cubic IrPd2Ti (space group Fm-3m) by PBEsol (remark: doubtful: the cell is unstable against strain in DFT) => elastic modulus C11 126.8 GPa, elastic modulus C12 273.5 GPa, elastic modulus C44 89.20 GPa
trigonal CuMoNi (space group P3m1) by EAM (force field) => elastic modulus C11 119.5 GPa, elastic modulus C12 64.47 GPa, elastic modulus C13 54.83 GPa, elastic modulus C33 169.1 GPa, elastic modulus C44 23.23 GPa
delta-zirconium dihydride by r2SCAN (remark: doubtful: the cell is unstable against strain in DFT) => elastic modulus C11 102.0 GPa, elastic modulus C12 158.8 GPa, elastic modulus C44 -16.44 GPa
tetragonal CoFeNi (space group I4mm) by PET-OMat-S (machine-learned potential) => elastic modulus C11 178.8 GPa, elastic modulus C12 213.8 GPa, elastic modulus C13 155.9 GPa, elastic modulus C33 201.8 GPa, elastic modulus C44 108.8 GPa
tetragonal GeNiPt (space group I-4m2) by SevenNet-l3i5 (machine-learned potential) => elastic modulus C11 120.7 GPa, elastic modulus C12 159.1 GPa, elastic modulus C13 127.4 GPa, elastic modulus C33 130.9 GPa, elastic modulus C44 43.14 GPa
tetragonal Ba2O6PbSn (space group I4/m) by SevenNet-l3i5 (machine-learned potential) => elastic modulus C11 204.8 GPa, elastic modulus C12 75.60 GPa, elastic modulus C13 80.95 GPa, elastic modulus C33 218.1 GPa, elastic modulus C44 -135.0 GPa
cubic mercuric sulfate (space group F-43m) by WC => elastic modulus C11 51.69 GPa, elastic modulus C12 56.75 GPa, elastic modulus C44 -10.80 GPa
ScPd4AuZn2 (space group R-3m) by SevenNet-l3i5 (machine-learned potential) => elastic modulus C11 166.2 GPa, elastic modulus C12 119.2 GPa, elastic modulus C13 96.85 GPa, elastic modulus C33 184.5 GPa, elastic modulus C44 7.18 GPa
hexagonal N2NbRu (space group P-6) by MACE-MPA-0 (machine-learned potential) => elastic modulus C11 154.1 GPa, elastic modulus C12 388.3 GPa, elastic modulus C13 153.6 GPa, elastic modulus C33 340.7 GPa, elastic modulus C44 26.40 GPa
cubic Ag3Mo (space group Fm-3m) by MACE-MPA-0 (machine-learned potential) (remark: not the ground state) => elastic modulus C11 91.74 GPa, elastic modulus C12 104.2 GPa, elastic modulus C44 74.80 GPa
AgBiSeTe (space group R3m) by MACE-MPA-0 (machine-learned potential) => elastic modulus C11 50.77 GPa, elastic modulus C12 49.76 GPa, elastic modulus C13 17.25 GPa, elastic modulus C33 25.83 GPa, elastic modulus C44 6.34 GPa
tetragonal PbS2Sn (space group P4mm) by LDA (remark: doubtful: the cell is unstable against strain in DFT) => elastic modulus C11 39.03 GPa, elastic modulus C12 93.43 GPa, elastic modulus C13 28.48 GPa, elastic modulus C33 43.36 GPa, elastic modulus C44 7.04 GPa
cubic Ag3InLi4S4 (space group P-43m) by PBE (remark: doubtful: the cell is unstable against strain in DFT) => elastic modulus C11 64.71 GPa, elastic modulus C12 34.85 GPa, elastic modulus C44 -18.67 GPa
Li2CuP (space group Fm-3m) by PET-MAD-S 1.6 (machine-learned potential) (remark: doubtful: the cell is unstable against strain in DFT) => elastic modulus C11 27.08 GPa, elastic modulus C12 71.76 GPa, elastic modulus C44 78.02 GPa
tetragonal CuLaO6Zr2 (space group P4/mmm) by CHGNet 0.3.0 (machine-learned potential) => elastic modulus C11 269.2 GPa, elastic modulus C12 68.25 GPa, elastic modulus C13 96.75 GPa, elastic modulus C33 288.1 GPa, elastic modulus C44 -4.97 GPa
cubic iron platinum (space group Pm-3m), with the lattice vectors of FeCo by PET-OMat-S (machine-learned potential) => elastic modulus C11 351.8 GPa, elastic modulus C12 642.5 GPa, elastic modulus C44 292.6 GPa